Calculated properties

- amorphous InGaZnO4 with a low mass density of 5.24 g cm⁻³, O atom (bonded to 1 In, 1 Ga and 1 Zn; 3.15 Å from the defect) at interstitial H (charge -1; as H on metal; nearest metals Ga at 1.6 Å, Zn at 1.8 Å, Ga at 3.0 Å, Zn at 3.2 Å and Ga at 3.3 Å): LAK on r²SCAN geometries (remark: such values missed their lab check; a learned potential made the glass; usually not the lowest form at this charge) ¹⁷O NMR quadrupolar coupling parameter C_Q -4.24 MHz